DFT results

Sr2Zn3CdGe2Si2 (C2) was studied in PET-OMAD-S (machine-learned potential), where its highest zone-centre vibration of the computed cell equals 337.5 cm⁻¹.

monoclinic ordered Sr0.5Ca0.5Br2 (P2/m, monoclinic) was studied in MACE-MPA-0+D3(BJ) (machine-learned potential), where its highest zone-centre vibration of the computed cell equals 210.3 cm⁻¹.

Within HSE06 hybrid DFT, monoclinic Ge4Si2W3 (C2, monoclinic) is found to have a highest zone-centre vibration of the computed cell of 370.0 cm⁻¹ and an energy of mixing from WSi2 and WGe2 in the P6222 structure of 25.16 meV/atom.

orthorhombic AlPd2Zr (Immm, orthorhombic) was studied in EAM (force field) (remark: doubtful), where its highest zone-centre vibration of the computed cell equals 230.9 cm⁻¹.

Within PET-OMAD-S+D3(BJ) (machine-learned potential), tetragonal AgAuGeSe4Zn (I-4, tetragonal) is found to have a highest zone-centre vibration of the computed cell of 259.9 cm⁻¹.

monoclinic HgS2Te (C2/m, monoclinic) was studied in MACE-MPA-0+D3(BJ) (machine-learned potential) (remark: doubtful: it relaxed to a cell whose proportions differ from the given one's by over 8%), where its highest zone-centre vibration of the computed cell equals 325.1 cm⁻¹.

Co2HfGe2 (I4/mmm) was studied in PET-OMat-S (machine-learned potential), where its highest zone-centre vibration of the computed cell equals 349.3 cm⁻¹.

Within HSE06+D3, monoclinic C2O3Sb (C2/m, monoclinic) is found to have a highest zone-centre vibration of the computed cell of 1888 cm⁻¹.

triclinic BiBrCl5HgRb (P1, triclinic) was studied in r2SCAN meta-GGA, where its highest zone-centre vibration of the computed cell equals 248.2 cm⁻¹ and its energy of mixing from RbHgBiBr6 and RbHgBiCl6 in the P312 structure equals -2.109 meV/atom.

hexagonal GeIr2Pb (P-6m2, hexagonal) was studied in DFT (PBEsol), where its highest zone-centre vibration of the computed cell equals 218.4 cm⁻¹ and its energy of mixing from IrPb and IrGe in the P63/mmc structure equals 67.68 meV/atom.

Within PET-OMat-S (machine-learned potential), rhombohedral MnO (R3m, rhombohedral) (remark: doubtful: it relaxed to a cell whose proportions differ from the given one's by over 8%) is found to have a highest zone-centre vibration of the computed cell of 457.4 cm⁻¹.

orthorhombic GaGe2InO7 (Imma, orthorhombic) was studied in MACE-MPA-0 (machine-learned potential), where its highest zone-centre vibration of the computed cell equals 797.6 cm⁻¹.

Within r2SCAN+D3(BJ), rhombohedral CaMg2O6W (R3, rhombohedral) is found to have a highest zone-centre vibration of the computed cell of 802.6 cm⁻¹.

tetragonal CdPt (P4/mmm, tetragonal) was studied in MACE-MPA-0 (machine-learned potential), where its highest zone-centre vibration of the computed cell equals 153.7 cm⁻¹.

Within r2SCAN meta-GGA, orthorhombic La2OTe2 (Ibam, orthorhombic) is found to have a highest zone-centre vibration of the computed cell of 387.4 cm⁻¹.

Within SevenNet-l3i5 (machine-learned potential), monoclinic FLuO3Se (P21/m, monoclinic) is found to have a highest zone-centre vibration of the computed cell of 832.5 cm⁻¹.